First-principles data

orthorhombic Na5LiS6 [Amm2, no. 38], +0.8% biaxial strain in the (010) plane
functional: PET-MAD-S 1.6 (machine-learned potential)
V/N: 22 Å^3/atom